Computed values

Cd4Mg3ZnS2Te6 (space group Cm), +1.5% shear strain between [010] and [100]
functional: r²SCAN
hole conductivity effective mass (directional harmonic mean): 0.353 m_0
energy relative to the unstrained structure: 0.280 meV/atom
σ_shear: 0.193 GPa

Lu2Si2O7 (space group C2/m)
functional: HSE06+BSE
remark: doubtful
binding energy Eb of the lowest-energy direct exciton: 0.994 eV
energy of the lowest optically active exciton: 5.529 eV
refractive index at 589 nm including excitonic effects: 1.782
measured: Lu2Si2O7 (C2/m): refractive index = 1.74 (Ce-doped)

WCo2Ni (space group I-4m2)
functional: LDA
magnetic moment: 0.20 μB per atom

FeRh2In (space group Pm-3m)
functional: PBEsol
average volume per atom: 14.6 Å³ per atom